Simulation summary

1. RuCo2Ni2Si10 (space group I4mm, no. 107): PW91 density of states within about 0.4 eV of the Fermi level 0.290 states/eV per atom